First-principles data

Formula	Method	Remark	Shortest interatomic distance to Rh at the equilibrium adsorption site (lowest in energy) [Å]	zad − z_top(clean) at the lowest-energy site [Å]	q_Bader at the most stable adsorption site [e]	Adatom spin moment magnitude (Hirshfeld) at the preferred adsorption site [μB]
single Rh adatom on the Rh_0.75Pd_0.25 surface alloy on Rh(111) (alloyed in the top layer only)	GGA-PBEsol	functionals disagree on its spin; the added element's arrangement is assumed	2.44	1.73	0.02	0.00